First-principles data

- methylated a-SiO$_{2}$ (SiOCH model) with 2.8 Si-CH$_{3}$ and 1.4 OH per nm², reaction O-H* + AlMe3 → O-AlMe2* + CH4 (AlMe3 = trimethylaluminium), cell footprint 1.45 nm²: optB88-vdW//r2SCAN+rVV10 (remark: r2SCAN+rVV10 missed its lab check on barriers; one patch of a glass that a learned potential made; the slab may have a lower form) activation barrier (from the adsorbed state) 0.37 eV, transition-state energy (relative to the separated reactants) -0.66 eV